Simulation summary

Crystal  System  Method  Remark  Result
calcium–lutetium neutral-atom pair in isolation  lowest electronic state found, the interaction energy over the bare nuclei's repulsion  scalar-relativistic r2SCAN  not checked against measurements  screening function χ at an internuclear separation of 0.7 Å 0.0201; screening function χ at an internuclear separation of 0.8 Å 0.0138; screening function χ at an internuclear separation of 0.9 Å 0.00956; screening function χ at an internuclear separation of 1 Å 0.00674; screening function χ at an internuclear separation of 1.1 Å 0.00483; screening function χ at an internuclear separation of 1.2 Å 0.00351
arsenic–rhenium neutral-atom pair in isolation  lowest electronic state found, the interaction energy over the bare nuclei's repulsion  scalar-relativistic r2SCAN  not checked against measurements  screening function χ at an internuclear separation of 0.8 Å 0.0111; screening function χ at an internuclear separation of 0.9 Å 0.00764